Calculated properties

Formula	Space group	Theory	Bulk modulus [GPa]
Mg16Ge16AsN31	#1	r²SCAN	155
Er9Zr2Co2Ni6Bi11	C2	r2SCAN+rVV10	89
Ca2Sc3Ge3	P63/mcm	r²SCAN	64
HfNb5S8	#6	r²SCAN	85
TiNbMoN3	#161	r²SCAN	325
Ca2Sc8Pt9	#166	r²SCAN	98
MgGa3Te4	#164	r²SCAN	34
Ni2ZrSn	#194	r²SCAN	158
LiLaO2	P21/c	r²SCAN	108
KTi17Ta3C14O10	#164	r²SCAN	102
W4Si8N16F	#194	r²SCAN	171
LiCuCdSiSe2S2	#5	r2SCAN+rVV10	58